First-principles data

DFT (PBEsol) run on Ba3P (space group P-31m, no. 162) finished: D(E) averaged from about 0.4 eV below to about 0.4 eV above E_F = 1.368 states/eV per atom
DFT (PBE) run on TaTi3Si4 (space group Pmmm, no. 47) finished: D(E) averaged from about 0.4 eV below to about 0.4 eV above E_F = 0.609 states/eV per atom
r2SCAN+rVV10 run on Hf3Rh3Si2Ge (space group P3) finished: D(E) averaged from about 0.4 eV below to about 0.4 eV above E_F = 0.517 states/eV per atom
r2SCAN meta-GGA run on Sr3CdIrO6 (space group R-3c) (remark: doubtful) finished: D(E) averaged from about 0.4 eV below to about 0.4 eV above E_F = 0.294 states/eV per atom, spin polarization around the Fermi energy = -71.12 %
DFT-LDA run on Li5ScN2Te (space group P4/mmm, no. 123), neutral native Sc interstitial (Sc_{i}), periodic cell with 36 atoms finished: D(E) averaged from about 0.4 eV below to about 0.4 eV above E_F = 0.202 states/eV per atom
vdW-DF-cx run on WSiC2 (space group P3m1, no. 156), In at the W position (In_{W}) (site 1 of 2), substituted fraction x = 1/8 finished: D(E) averaged from about 0.4 eV below to about 0.4 eV above E_F = 0.297 states/eV per atom
TPSS run on Ni2Al5 (space group C2/m, no. 12), neutral Al vacancy (V_{Al}) (next to 10 Al and 2 Ni), periodic cell with 28 atoms finished: D(E) averaged from about 0.4 eV below to about 0.4 eV above E_F = 0.362 states/eV per atom
DFT (PBEsol) run on Ag3In (space group P-3m1, no. 164), neutral In antisite on the Ag site (In_{Ag}) (next to 12 Ag), periodic cell with 36 atoms finished: D(E) averaged from about 0.4 eV below to about 0.4 eV above E_F = 0.309 states/eV per atom